First-principles data

LAK on r2SCAN geometries predicts that an O atom (bonded to 1 In and 2 Ga; 3.62 Å from the defect) at an O vacancy holding one H (charge -1; as H on metal; the missing O was bonded to 3 In and 1 Zn; nearest metals Zn at 1.6 Å, In at 2.0 Å, In at 2.3 Å, In at 2.5 Å and Ga at 3.6 Å) in non-crystalline InGaZnO4 (remark: such values missed their lab check; a learned potential made the glass; metals trap two of the electrons, and in HSE06 such forms are almost never as stable as charge +1) has a quadrupole coupling C_Q of ¹⁷O of 5.36 MHz.